GGA-PBEsol predicts that Pb<sub>4</sub>Cd<sub>3</sub>S<sub>3</sub>Se<sub>4</sub> [Cm] (remark: doubtful: the gap is so narrow that the bands may be inverted) has a direction-averaged hole mass m<sub>h</sub> (harmonic mean) of 0.276 m_0.